First-principles data

monoclinic lanthanum tantalum nitride (LaTaN3) (space group No. 8) / r2SCAN / Pugh's ratio B/G: 1.81 / v_l: 5.11 km s⁻¹ / transverse sound velocity: 2.88 km s⁻¹ / average sound velocity: 3.20 km s⁻¹ / Debye temperature: 399 K / κ_ph,min: 1.1 W m⁻¹ K⁻¹
rhombohedral Zr3Fe8Sn intermetallic (space group No. 160) / HSE06 / calculated band gap: 0.00 eV
tetragonal Zr3Pd2 intermetallic (space group No. 127) / r2SCAN / PDOS(E_F) of zirconium 4d orbitals per eV per atom of Zr: 1.09 / PDOS(E_F) of palladium 4d orbitals per eV per atom of Pd: 0.17
monoclinic strontium iridium vanadium oxide (SrIrVO6) (space group No. 5) / r2SCAN / m_h* (16° from c): 8.0 mₑ / effective mass of holes in the b direction: 18 mₑ
orthorhombic Y2Au3Zn9 intermetallic (space group No. 63) / r2SCAN / average Bader charge of Y: 1.70 e / average Bader charge of Au: -1.24 e / average Bader charge of Zn: 0.04 e
orthorhombic Fe2CoPt5 intermetallic (space group No. 55) / r2SCAN / net magnetization: 1.34 μB/atom
hexagonal Lu3(SeO3)4F (space group No. 173) / r2SCAN / hole effective mass in the ab plane: 12 mₑ / effective mass of holes in the c direction: 4.6 mₑ
orthorhombic zirconium niobium boride (ZrNbB3) (space group No. 63) / r2SCAN / ⟨ε_2^inter⟩ (800–2500 nm): 34
monoclinic strontium gold rhodium oxide (Sr2AuRhO6) (space group No. 12) / r2SCAN / conduction-band effective mass: 6.10 mₑ
tetragonal CaIn2Ga2 intermetallic (space group No. 139) / r2SCAN / reflectance at 450 nm: 63 % / reflectance at 550 nm: 66 % / reflectance at 633 nm: 63 % / reflectance at 650 nm: 63 %
tetragonal Sc5Rh4Al intermetallic (space group No. 123) / r2SCAN / density of electronic states at ε_F: 0.34 per eV per atom
Na2ErYSe4 (space group P2/m) / HSE06 (remark: 4f levels left out) / calculated E_g^dir: 2.66 eV
monoclinic Na2TiO2F (space group No. 12) / r2SCAN+U / conduction-band effective mass: 3.50 mₑ
hexagonal potassium chromium oxide (KCrO2) (space group No. 194) / HSE06 / calculated E_g^dir: 4.97 eV
triclinic strontium copper fluoride (Sr2CuF8) (space group No. 2) / r2SCAN / conduction-band effective mass: 11.00 mₑ
monoclinic strontium lanthanum iridium oxide (Sr2LaIrO6) (space group No. 12) / r2SCAN / slope of E_g versus pressure: -9.6 meV/GPa / calculated band gap volume deformation potential: 1.26 eV / calculated a_V (lowest direct gap): 1.19 eV / fractional change in magnetic moment per fractional change in volume: 0.20 / modulus of hydrostatic compression: 131 GPa